Calculated properties

Sc<sub>2</sub>CrAuC [Cmmm], collinear up-up-down state; mBEEF; DOS within ~0.4 eV of E<sub>F</sub>: 0.483 states/eV per atom; spin polarization P close to the Fermi level: -0.51 %; maximum local spin moment: 2.793 μB
Zr4TiMoN6 [Amm2]; PBEsol; DOS within ~0.4 eV of E<sub>F</sub>: 0.402 states/eV per atom
Ta2NbWSe8 [Pmm2], +4.5% biaxial strain in the (010) plane; LDA; DOS within ~0.4 eV of E<sub>F</sub>: 0.628 states/eV per atom
Hf<sub>2</sub>Zr<sub>2</sub>C<sub>2</sub>SeS [P-6m2], P-6m2 ordered phase, 32% dissimilar pairs; rSCAN; DOS within ~0.4 eV of E<sub>F</sub>: 0.205 states/eV per atom
NiPd<sub>3</sub>Au<sub>2</sub>Sn<sub>8</sub> [Pm]; optB86b-vdW; DOS within ~0.4 eV of E<sub>F</sub>: 0.370 states/eV per atom
Si<sub>5</sub>Te<sub>6</sub> [C2/m]; HSE06; DOS within ~0.4 eV of E<sub>F</sub>: 0.346 states/eV per atom
Sb<sub>2</sub>CrO<sub>2</sub>S<sub>3</sub> [I4/mmm], FM ordering; PBEsol; DOS within ~0.4 eV of E<sub>F</sub>: 0.466 states/eV per atom; spin polarization P close to the Fermi level: 31.03 %; maximum local spin moment: 2.642 μB
Zr<sub>2</sub>NbSn<sub>2</sub>Se<sub>10</sub> [P3m1]; rev-vdW-DF2; DOS within ~0.4 eV of E<sub>F</sub>: 0.249 states/eV per atom
L12 FePd<sub>3</sub>, nonmagnetic calculation; r2SCAN; DOS within ~0.4 eV of E<sub>F</sub>: 2.070 states/eV per atom; ΔE relative to the FM-initialized calculation: 2331 meV per Fe atom
Ti<sub>6</sub>Co<sub>5</sub>Ir [Immm], +2% [010] uniaxial strain; PBEsol; DOS within ~0.4 eV of E<sub>F</sub>: 1.085 states/eV per atom; spin polarization P close to the Fermi level: 15.50 %; maximum local spin moment: 0.963 μB; total energy per atom referenced to zero strain: 2.420 meV per atom; uniaxial stress σ (positive in tension): 2.487 GPa
FePd<sub>2</sub>Au [P4/mmm], collinear up-up-down state; PBEsol; DOS within ~0.4 eV of E<sub>F</sub>: 0.844 states/eV per atom; spin polarization P close to the Fermi level: -12.24 %; maximum local spin moment: 3.039 μB; energy relative to the FM-initialized state: 92.23 meV per Fe atom
Nb<sub>4</sub>MoSi<sub>3</sub>C<sub>8</sub> [P3m1], (0001)-plane biaxial strain: +0.8%; PBEsol (remark: doubtful: the average over energy may be far from the value at the Fermi level itself, and can even change the other way); DOS within ~0.4 eV of E<sub>F</sub>: 0.459 states/eV per atom
MgPt<sub>2</sub> [Pnma]; HISS; DOS within ~0.4 eV of E<sub>F</sub>: 0.302 states/eV per atom
magnetite (Fe3O4) [Fd-3m], +2% uniaxial strain along [110], other dimensions held; MS-PBEl; DOS within ~0.4 eV of E<sub>F</sub>: 0.320 states/eV per atom; spin polarization P close to the Fermi level: -85.55 %; maximum local spin moment: 3.789 μB [observed: unstrained Fe3O4 (Fd-3m): ordered moment = 3.7 μB (powder, for Fe, 298 K, B (octahedral) site, room temperature uncertain)]
LiRuO<sub>3</sub> [R3c]; mTASK; DOS within ~0.4 eV of E<sub>F</sub>: 0.563 states/eV per atom
hexagonal Mg<sub>2</sub>Ni, +2.25% [11-20]/[1-100] shear strain; r2SCAN+rVV10; DOS within ~0.4 eV of E<sub>F</sub>: 0.477 states/eV per atom
Lu<sub>2</sub>Br<sub>5</sub> [P2<sub>1</sub>/m], -1.5% [010] uniaxial strain; HISS (remark: doubtful: the average over energy may be far from the value at the Fermi level itself, and can even change the other way); DOS within ~0.4 eV of E<sub>F</sub>: 0.344 states/eV per atom
CaY<sub>2</sub>Au<sub>2</sub>AgIn<sub>3</sub> [Cm]; r2SCAN+rVV10+SOC; DOS within ~0.4 eV of E<sub>F</sub>: 0.414 states/eV per atom
SrPb<sub>2</sub> [P2<sub>1</sub>/m]; r2SCAN; DOS within ~0.4 eV of E<sub>F</sub>: 0.138 states/eV per atom
Sr<sub>4</sub>In<sub>2</sub>Zn<sub>6</sub>Sn<sub>3</sub>Ge<sub>5</sub> [Fmm2], ε<sub>biax</sub> = +1.5% in the (001) plane, all other strains zero; PBEsol; DOS within ~0.4 eV of E<sub>F</sub>: 0.234 states/eV per atom; total energy per atom referenced to zero strain: 4.161 meV per atom; mean in-plane stress σ<sub>∥</sub> (positive = tensile): 1.833 GPa
ZrMn6GaSn5 [P-6m2]; LDA; DOS within ~0.4 eV of E<sub>F</sub>: 0.601 states/eV per atom; spin polarization P close to the Fermi level: -3.75 %; maximum local spin moment: 2.432 μB
K<sub>2</sub>TaAlO<sub>6</sub> [P4/mmm], P4/mmm ordered phase, 67% dissimilar pairs; r2SCAN+D3(BJ)-ATM+SOC; DOS within ~0.4 eV of E<sub>F</sub>: 0.633 states/eV per atom; ΔE vs. Fm-3m order: 18.41 meV per atom
Nb<sub>11</sub>Mo [Immm], same cell size and shape as V<sub>11</sub>Mo; HSE12s (remark: doubtful: it relaxed to a cell whose proportions differ from the given one's by over 8%); DOS within ~0.4 eV of E<sub>F</sub>: 0.674 states/eV per atom
Zr12Al5TlN6 [P-62m]; vdW-DF2; DOS within ~0.4 eV of E<sub>F</sub>: 0.396 states/eV per atom
HfScIr<sub>2</sub> [Fm-3m]; PBEsol; DOS within ~0.4 eV of E<sub>F</sub>: 0.699 states/eV per atom
CoPdAu2In [P3m1]; AM05; DOS within ~0.4 eV of E<sub>F</sub>: 1.037 states/eV per atom; maximum local spin moment: 1.877 μB
Pd<sub>3</sub>Bi<sub>2</sub>Se<sub>2</sub> [C2/m], +1.5% [001] uniaxial strain; vdW-DF; DOS within ~0.4 eV of E<sub>F</sub>: 0.386 states/eV per atom; total energy per atom referenced to zero strain: 0.815 meV per atom; uniaxial stress σ (positive in tension): 0.702 GPa
La<sub>2</sub>Y<sub>3</sub>PdPt [P-1], (001)-plane biaxial strain: +1.5%; PBEsol; DOS within ~0.4 eV of E<sub>F</sub>: 1.174 states/eV per atom; total energy per atom referenced to zero strain: 3.193 meV per atom; mean in-plane stress σ<sub>∥</sub> (positive = tensile): 1.206 GPa
Y<sub>6</sub>As<sub>2</sub>SbBi<sub>3</sub> [C2/m], -4.5% [100] uniaxial strain; rev-vdW-DF2; DOS within ~0.4 eV of E<sub>F</sub>: 0.176 states/eV per atom
ZrTi<sub>3</sub>Co<sub>2</sub>Ni<sub>2</sub>Ge<sub>4</sub> [Pm], under 4.5 GPa pressure; LDA; DOS within ~0.4 eV of E<sub>F</sub>: 0.740 states/eV per atom
AgTe<sub>2</sub>O<sub>5</sub> [C2/c], (001)-plane biaxial strain: -0.8%; r2SCAN+D3(BJ); DOS within ~0.4 eV of E<sub>F</sub>: 0.242 states/eV per atom; total energy per atom referenced to zero strain: 0.749 meV per atom; mean in-plane stress σ<sub>∥</sub> (positive = tensile): -0.887 GPa
WCo<sub>3</sub> [R-3m], same cell size and shape as NbCo<sub>3</sub>; PBEsol; DOS within ~0.4 eV of E<sub>F</sub>: 0.872 states/eV per atom; spin polarization P close to the Fermi level: -6.99 %; maximum local spin moment: 0.357 μB